Computed values

When a vacuum-separated Hf0.5Zr0.5O2 (001) slab containing 12 cation planes and constructed from the non-centrosymmetric orthorhombic structure (space group Pca2_1) (c as the polar axis, Hf and Zr alternating plane by plane, 26 Å² slab cell with 1 × (F replacing O on its negative face plus F⁻ added on its positive face)) is calculated with r2SCAN+rVV10 (remark: not checked against measurements; the k-mesh can miss a band edge), the ionisation energy (polarization's positive face) is 6.85 eV, the ionisation energy (polarization's negative face) is 7.31 eV, the electron affinity (polarization's positive face) is 2.68 eV, the electron affinity (polarization's negative face) is 3.14 eV and the calculated band gap (counting any surface states) is 4.17 eV.
When a free-standing (111) film of 8 cation layers cut from non-polar orthorhombic (Pbcn) ZrO2 (indexed on a 5.0 × 5.6 × 5.2 Å cell, bare) is calculated with r2SCAN+rVV10 (remark: not checked against measurements; the Pbcn crystal isn't quite a minimum; it may have no barrier to the lower form; only metastable; the k-mesh can miss a band edge), the ionisation energy (mean of both faces) is 7.04 eV, the electron affinity (mean of both faces) is 2.58 eV and the calculated band gap (counting any surface states) is 4.46 eV.
We ran one-shot HSE06 on r2SCAN+rVV10 orbitals and geometries on a freestanding (100)-oriented antipolar Pbca HfO2 thin film with a thickness of 6 cation layers (indexed with a = 10.0 Å, b = 5.2 Å, c = 5.0 Å, coverage of 2 HF per 26 Å² on each surface) (remark: not checked against measurements; sensitive to the arrangement of H; the k-mesh can miss a band edge) and found that its ionisation energy (mean of both faces) is 8.89 eV, its electron affinity (mean of both faces) is 2.56 eV and its calculated band gap (counting any surface states) is 6.33 eV.